Simulation summary

crystal  symmetry  functional  remark  result
La3Si4Y3  Amm2  r²SCAN  -  N_5d(EF) of La in states/(eV·La atom) 1.00; N_4f(EF) of La in states/(eV·La atom) 0.082; N_4d(EF) of Y in states/(eV·Y atom) 0.77; N_3p(EF) of Si in states/(eV·Si atom) 0.20
CNbS2Ta  P3m1  r²SCAN+rVV10  -  elastic stiffness C11 289 GPa; elastic stiffness C12 60.9 GPa; elastic stiffness C13 18.3 GPa; elastic stiffness C33 71.3 GPa; elastic stiffness C44 15.8 GPa; elastic stiffness C14 0.2 GPa
BiOSbSr4  I4mm  r²SCAN+rVV10  -  VB1–VB2 splitting 0.00 eV
BaBr4CsCu  P21/m  r²SCAN+rVV10  -  Cu–Br nearest-neighbor distance 2.38 Å; Ba–Br nearest-neighbor distance 3.21 Å; Cs–Br nearest-neighbor distance 3.53 Å
GaInMgS4  Imma  r²SCAN  -  me*[100] 0.15 m0; effective mass of electrons along the crystallographic c axis 0.18 m0; effective electron mass in the b direction 0.21 m0
GdNiZn  P-62m  r²SCAN  -  E_form -0.38 eV per atom
Ba5In  P4/mmm  r²SCAN  -  electron population outside the atomic regions per formula unit 0.10
WNi4Pt3  C2/m  r²SCAN  -  E_form -0.14 eV per atom
CaGa4Pt2Y  Amm2  r²SCAN  metallic, and in good metals electrons carry most of the heat  Pugh ratio (K/G) 2.09; longitudinal sound velocity 4.22 km/s; vt 2.28 km/s; Debye-averaged speed of sound 2.54 km/s; θD 286 K; glass limit of κ_lat 0.70 W/(m·K)
Se3Ta2  C2/m  r²SCAN  metallic, and in good metals electrons carry most of the heat  Pugh ratio (K/G) 1.50; longitudinal sound velocity 3.53 km/s; vt 2.09 km/s; Debye-averaged speed of sound 2.32 km/s; θD 252 K; glass limit of κ_lat 0.57 W/(m·K)
Cd3Co2La4  P2/m  r²SCAN  -  E_form -0.23 eV per atom
bismuth triazide  P-1  r²SCAN+rVV10  -  mean Bader atomic volume of bismuth 18.7 Å3; mean Bader atomic volume of nitrogen 12.8 Å3
GaSb2Zr5  I4/mcm  r²SCAN  -  occupation n_4d per Zr atom 3.2; centroid of the occupied Zr 4d PDOS (EF = 0) -1.71 eV; occupation n_4s per Ga atom 1.1; centroid of the occupied Ga 4s PDOS (EF = 0) -6.71 eV; occupation n_4p per Ga atom 2.4; centroid of the occupied Ga 4p PDOS (EF = 0) -2.43 eV
antiperovskite AlCe3N  -  r²SCAN  -  absorption cross section per unit volume of a small sphere in water from 400 to 700 nm 22 μm²/μm³; absorption cross section per unit volume of a small sphere in water from 700 to 1350 nm 4.4 μm²/μm³
Ag7Al12Ca2  P-6  r²SCAN  -  occupation n_4d per Ag atom 9.7; centroid of the occupied Ag 4d PDOS (EF = 0) -6.18 eV; occupation n_3p per Al atom 2.4; centroid of the occupied Al 3p PDOS (EF = 0) -3.61 eV
MgTi3Zn4  Pmmm  r²SCAN  -  rigidity modulus 45.3 GPa; tensile modulus 118 GPa; Poisson's ratio σ 0.31; density 5.70 g/cm^3; B 102 GPa; A^U 6.7
PrMo6Se8  R-3  r²SCAN  metallic, and in good metals electrons carry most of the heat  Pugh ratio (K/G) 1.99; longitudinal sound velocity 4.23 km/s; vt 2.32 km/s; Debye-averaged speed of sound 2.59 km/s; θD 279 K; glass limit of κ_lat 0.65 W/(m·K)
Br6HgTl4  P4/mnc  r²SCAN with spin–orbit coupling  -  spin splitting ΔEVB 0.00 meV; valence-band spin-splitting coefficient α 0.00 eV Å; magnitude of the conduction-band spin splitting 0.00 meV; conduction-band spin-splitting coefficient α 0.00 eV Å
Cl6Fe2Li  C2  r²SCAN+U+rVV10  -  E above hull 74 meV/atom; density 2.59 g/cm^3
CoMgRhSn  F-43m  r²SCAN  metallic, and in good metals electrons carry most of the heat  Pugh ratio (K/G) 1.89; longitudinal sound velocity 5.22 km/s; vt 2.91 km/s; Debye-averaged speed of sound 3.24 km/s; θD 390 K; glass limit of κ_lat 1.0 W/(m·K)
CuGaMg2  P21/m  r²SCAN  -  mean Bader atomic volume of magnesium 7.0 Å3; mean Bader atomic volume of copper 26.1 Å3; mean Bader atomic volume of gallium 29.0 Å3
C3H10CdCl2O2S  Pna21  r²SCAN+rVV10 shifted to the HSE06 gap  -  direct absorption onset at α = 1 μm⁻¹ 5.99 eV; computed absorption onset relative to the band gap 0.31 eV; direct absorption onset at α = 10 μm⁻¹ 6.78 eV; optical absorption coefficient for vertical transitions at a wavelength of 589 nm 0.00 per μm; η_max of an ideal 0.5 μm thick solar cell (direct transitions only) 0.0 %
ordered GeTe0.5Se0.5  R-3m  r²SCAN shifted to the HSE06 gap  -  computed absorption onset relative to the band gap 0.02 eV; direct absorption onset at α = 10 μm⁻¹ 0.95 eV; optical absorption coefficient for vertical transitions at a wavelength of 589 nm 160 per μm; η_max of an ideal 0.5 μm thick solar cell (direct transitions only) 16.1 %
Au8In2Mg  Immm  r²SCAN  -  DOS at the Fermi level 0.31 per eV per atom